Calculated properties

the reaction iPr-amd* + HI* → HiPr-amd* + I* on Cu(111), HiPr-amd: N,N'-diisopropylacetamidine, iPr-amd: N,N'-diisopropylacetamidinate by r²SCAN+rVV10//rev-vdW-DF2 (remark: the same calculation in rev-vdW-DF2 missed its lab check; probably too high; no saddle, as the path falls straight to the products) -> forward barrier on the proposed reaction coordinate, measured from the reactants adsorbed apart from each other 0.00 eV
*Mo(NH2)Br2 + *H → *Mo(NH2)Br + *HBr over Mo/N-terminated β-phase Mo2N(001) by RPBE//rev-vdW-DF2 (remark: close to its periodic image, so may depend on the cell's size; no saddle, and the path may rise further) -> forward barrier on the proposed reaction coordinate, measured from the reactants adsorbed apart from each other 2.14 eV
CH3C(C)OH* + O* → CH3C(C)O* + OH* on Ru(0001) by RPBE//rev-vdW-DF2 (remark: no saddle was found on the path; the top lies below the separated reactants or products) -> forward barrier on the proposed reaction coordinate, measured from the reactants adsorbed apart from each other 0.31 eV
NH3 + O → NH2 + OH reaction with all species adsorbed on N/Ti-terminated TiN(100) by r²SCAN+rVV10//rev-vdW-DF2 (remark: the same calculation in rev-vdW-DF2 missed its lab check; a lower minimum lies just before the saddle; no saddle was found on the path; the top lies below the separated reactants or products) -> forward barrier on the proposed reaction coordinate, measured from the reactants adsorbed apart from each other 0.00 eV
the reaction HCl* + O* → OH* + Cl* on Mo(321) by optB88-vdW//rev-vdW-DF2 (remark: the same calculation in rev-vdW-DF2 missed its lab check; a lower minimum lies just before the saddle; no saddle was found on the path; the top lies below the separated reactants or products) -> forward barrier on the proposed reaction coordinate, measured from the reactants adsorbed apart from each other -0.13 eV
elementary step *IrCl(CO)3 + *AlH3 → *Ir(CO)3 + *AlH3Cl on the Ir(111) surface by RPBE//rev-vdW-DF2 (remark: a bond is so stretched that an adsorbate may be little more than its pieces; the barrier may be far too high, as the path may not begin at the reactant's lowest pose; no saddle, as the path falls straight to the products) -> forward barrier on the proposed reaction coordinate, measured from the reactants adsorbed apart from each other 0.70 eV
formation of Ta(NH2)I* and HI* from Ta(NH2)I2* and H* on the nitrogen-terminated (10-11) facet of ε-TaN by r²SCAN+rVV10//rev-vdW-DF2 (remark: the same calculation in rev-vdW-DF2 missed its lab check; a much lower path may exist; no saddle, and the path may rise further) -> forward barrier on the proposed reaction coordinate, measured from the reactants adsorbed apart from each other 3.03 eV
WO2Cl2* + H* → WO2Cl* + HCl* on W(110) by optB88-vdW//rev-vdW-DF2 (remark: the same calculation in rev-vdW-DF2 missed its lab check; a pose with a barely broken bond is lower; probably too high; no saddle, and the path may rise further) -> forward barrier on the proposed reaction coordinate, measured from the reactants adsorbed apart from each other 2.09 eV
reaction of adsorbed Al(CH3CH(CH2)CH3)2 with adsorbed ScBr3 to give adsorbed Al(CH3CH(CH2)CH3)2Br and ScBr2 on the Al/Sc-terminated (111) surface of Al3Sc by RPBE//rev-vdW-DF2 (remark: no saddle was found on the path) -> forward barrier on the proposed reaction coordinate, measured from the reactants adsorbed apart from each other 1.03 eV